Calculated properties

We ran r2SCAN+rVV10//rev-vdW-DF2 on the reaction dmpd* → CH3C(CH)CHC(CH2)CH3* + H* on Ru(10-15) (dmpd: 2,4-dimethylpentadienyl) (remark: not checked against measurements) and found that its reaction energy (each species adsorbed separately) is 0.31 eV.
When the reaction Mo(CH2CCH2)Cp(CO)2* → MoCp(CO)2* + CH2CCH2* on Mo(111) is calculated with RPBE//rev-vdW-DF2 (remark: this method puts whole depositions too far uphill), the reaction energy (each species adsorbed separately) is -0.02 eV.
When the reaction CH3CCHCCH2* → CH2CCHCCH2* + H* on Al-terminated θ-CuAl2(001) is calculated with optB88-vdW//rev-vdW-DF2 (remark: not checked against measurements), the reaction energy (each species adsorbed separately) is 0.55 eV.
We ran RPBE//rev-vdW-DF2 on the reaction SiIN(C(CH3)(NCH(CH3)2))(CH(CH3)2)* → SiN(C(CH3)(NCH(CH3)2))(CH(CH3)2)* + I* on Si-terminated CoSi2(111) (remark: not checked against measurements) and found that its reaction energy (each species adsorbed separately) is -0.93 eV.
We ran HSE06-D3(BJ)//r2SCAN+rVV10 on the reaction O-H* + WF6 → O-WF5* + HF at a full inhibitor layer of acetic acid (bound by AcOH + OH* → C2H3O2* + H2O; 5.4 per nm²) on amorphous Al2O3 with 7.2 OH per nm² (1.11 nm² cell) (remark: not checked against measurements; one patch of a glass that a learned potential made; the reference layer relaxed to a lower form; the slab has a lower form) and found that its reaction energy (from the separated reactants to the separated products) is 1.22 eV.
When the reaction O-H* + Hf(OiPr)4 → O-Hf(OiPr)3* + iPrOH (Hf(OiPr)4 = tetraisopropoxohafnium) on a-TiO2 slab with 4.1 surface OH per nm² (1.46 nm² surface unit cell) is calculated with r2SCAN+rVV10 (remark: not checked against measurements; includes a surface proton's move; one patch of a glass that a learned potential made; the path is probably at a poor site), the reaction energy (from the separated reactants to the adsorbed products) is -2.45 eV, the reaction energy (from the separated reactants to the separated products) is -1.44 eV, the reaction energy (from the separated reactants to the separated products, with the surface annealed) is -1.97 eV and the desorption energy of the gaseous product is 1.01 eV.
We ran r2SCAN+rVV10 on the reaction O-H* + Ru(tmm)(CO)3 → O-Ru(CO)3(tmm·H)* (Ru(tmm)(CO)3 = tricarbonyl(trimethylenemethane)ruthenium) at a full inhibitor layer of 2,2,6,6-tetramethyl-3,5-heptanedione (enol) (bound by Hthd + OH* → C11H19O2* + H2O; 1.4 per nm²) on a-SiO2 slab with 4.1 surface OH per nm² (1.45 nm² surface unit cell) (remark: not checked against measurements; one patch of a glass that a learned potential made; the reference layer relaxed to a lower form; the slab has a lower form) and found that its reaction energy (from the separated reactants to the adsorbed products) is 0.55 eV.
We ran rev-vdW-DF2 on the reaction Sc(Me-amd)Cp2* → Sc(CH3NC(CH3)NCH2)Cp2* + H* on Al/Sc-terminated Al3Sc(111) (Me-amd: N,N'-dimethylacetamidinate) (remark: this method puts whole depositions too far uphill) and found that its reaction energy (each species adsorbed separately) is -0.11 eV.
When the reaction CH2OH* → CH2* + OH* on Si/Ti-terminated C54-TiSi2(131) (axes a < b < c) is calculated with rev-vdW-DF2 (remark: not checked against measurements), the reaction energy (each species adsorbed separately) is -1.59 eV.
When the reaction N-H* + Ru(EtCp)(NC4H4) → N-Ru(NC4H4)* + EtCpH (Ru(EtCp)(NC4H4) = (ethylcyclopentadienyl)(pyrrolyl)ruthenium) on a-Si3N4 with 4.3 NH2/nm² and 4.3 NH/nm² (1.16 nm² surface unit cell) is calculated with optB88-vdW//r2SCAN+rVV10 (remark: not checked against measurements; a structure isn't fully relaxed; its edge-sharing tetrahedra may be unusually reactive; one patch of a glass that a learned potential made; the slab has a lower form), the reaction energy (from the separated reactants to the separated products) is 2.61 eV and the desorption energy of the gaseous product is 2.09 eV.
When C2H5* → C2H4* + H* on the Ni/Si-terminated NiSi(010) surface (lattice parameters b < a < c) is calculated with rev-vdW-DF2 (remark: not checked against measurements), the reaction energy (each species adsorbed separately) is -0.43 eV.
We ran RPBE//rev-vdW-DF2 on the elementary step cyclo[CH2CH2CHCHCH]* → CpH* + H* over Cu(111) (remark: not checked against measurements) and found that its reaction energy (each species adsorbed separately) is 0.22 eV.